DFT results

Within rVV10, C$_{2}$N$_{2}$Te$_{3}$ [Pnma] is found to have a lowest optical phonon frequency at Γ (imaginary shown as negative) of 23.77 cm⁻¹.
Al$_{3}$Ni$_{3}$MoNb [Pmm2] was studied in MACE-MPA-0 (machine-learned potential), where its lowest optical phonon frequency at Γ (imaginary shown as negative) equals -63.54 cm⁻¹.
Within MACE-MPA-0 (machine-learned potential), Mn5Si2Al [I4/mmm] is found to have a lowest optical phonon frequency at Γ (imaginary shown as negative) of 99.75 cm⁻¹.
Within SevenNet-l3i5 (machine-learned potential), ZrAg$_{8}$ [I4/mmm] is found to have a lowest optical phonon frequency at Γ (imaginary shown as negative) of 68.34 cm⁻¹.